## Rb2PdCl3I (Amm2, no. 38)
HSE06 results
formation energy: -1.5 eV per atom

## Co8Ni2Pt (C2/m, no. 12)
r²SCAN+rVV10 results
remark: doubtful: it includes the strain energy of another functional's geometry
formation energy: 0.0 eV per atom

## YAgSn (P63mc)
SevenNet-0 (machine-learned potential) results
formation energy: -0.6 eV per atom

## Mg2CdHf3N6 (P31m, no. 157)
LDA results
remark: doubtful: it includes the strain energy of another functional's geometry
formation energy: -1.5 eV per atom

## RbLiZnO2 (C2/m, no. 12)
MACE-MPA-0 (machine-learned potential) results
formation energy: -1.6 eV per atom

## BaAu3Si (I4mm)
PBEsol results
formation energy: -0.6 eV per atom

## SrCaIrAuIn4 (P1, no. 1)
r²SCAN+SOC results
remark: doubtful: it includes the strain energy of another functional's geometry
formation energy: -0.6 eV per atom

## Ta2WMo2S10 (Cm, no. 8)
r²SCAN+D3(BJ) results
formation energy: -1.1 eV per atom

## La2AlSi (P2_1/m, no. 11)
WC results
remark: doubtful: it includes the strain energy of another functional's geometry
formation energy: -0.6 eV per atom

## MgSiSbAs (I212121)
LDA results
formation energy: -0.1 eV per atom

## Cs2Li2SeS (P-1, no. 2)
AM05 results
remark: doubtful: it includes the strain energy of another functional's geometry
formation energy: -1.0 eV per atom

## Y5S6 (C2/m, no. 12)
MACE-MPA-0 (machine-learned potential) results
formation energy: -2.1 eV per atom

## Ni3PtSi8 (Pm-3m, no. 221)
r²SCAN results
formation energy: -0.3 eV per atom

## rock-salt PuSb
r²SCAN results
formation energy: -1.0 eV per atom
experiment: formation enthalpy -0.77732 eV/atom (298 K)

## In12SeS3 (R-3m, no. 166)
r²SCAN results
formation energy: -0.3 eV per atom

## Cu2CrS4 (P-42m, no. 111), sheet, 1L nanosheet
r²SCAN+rVV10 results
formation energy: -0.4 eV per atom

## Nb2WSi2 (P4/mbm)
HSE06 results
remark: doubtful: it includes the strain energy of another functional's geometry
formation energy: -0.6 eV per atom

## Cs2PtBi2 (Cmcm, no. 63)
r²SCAN+rVV10 results
remark: doubtful: it includes the strain energy of another functional's geometry
formation energy: -0.5 eV per atom

## KMnSb (P4/nmm, no. 129)
MACE-MPA-0 (machine-learned potential) results
remark: not the ground state
formation energy: -0.2 eV per atom

## LaLuCu2O6 (R32, no. 155)
r²SCAN results
formation energy: -2.2 eV per atom

## MnRuBi3P (Pm, no. 6)
PBEsol results
remark: not the ground state
formation energy: 0.1 eV per atom

## Pt2Co3NiCu2Ru8 (I4mm, no. 107)
PBEsol results
formation energy: 0.2 eV per atom

## Nb8Ru3IrCo12 (R-3m, no. 166)
r²SCAN results
formation energy: 0.0 eV per atom

## Ca3Au6Si2Ge4 (Fmm2)
r²SCAN results
remark: doubtful: it includes the strain energy of another functional's geometry
formation energy: -0.5 eV per atom

## V3W2Mo3 (Immm)
N12 results
remark: doubtful: it includes the strain energy of another functional's geometry
formation energy: -0.1 eV per atom

## Co3CuNi (Cm, no. 8)
PET-OMat-S (machine-learned potential) results
formation energy: 0.1 eV per atom

## PdRhRu12 (P2/m, no. 10)
MACE-MPA-0 (machine-learned potential) results
formation energy: 0.1 eV per atom

## wurtz-stannite AgCd2GaSe4
TM results
remark: doubtful: it includes the strain energy of another functional's geometry
formation energy: -0.4 eV per atom

## CrSi2 (Fddd, no. 70)
r²SCAN results
formation energy: -0.2 eV per atom
experiment: CrSi2 (P6222): formation enthalpy -77.3 kJ/mol (298 K)

## Li2Mn3Te4 (Cm, no. 8)
SCAN results
remark: doubtful: it includes the strain energy of another functional's geometry
formation energy: -0.6 eV per atom

## TiAl2 (P6_3/mmc, no. 194)
HSE06 results
remark: doubtful: it includes the strain energy of another functional's geometry
formation energy: -0.4 eV per atom

## KLi2Sb (Pmmn)
r²SCAN results
formation energy: -0.7 eV per atom